Calculated properties

- hexagonal Ni6ScP4 (space group P-6m2), neutral phosphorus vacancy (9-fold site), 33-atom supercell, elemental reference states: MACE-MPA-0 (machine-learned potential) formation energy E_f 1.8 eV
- hexagonal PdPtLa2P2 (space group P-6m2), neutral phosphorus vacancy (next to 3 Pt), 24 atoms per supercell: SOGGA DOS within ~0.4 eV of EF 0.447 states/eV per atom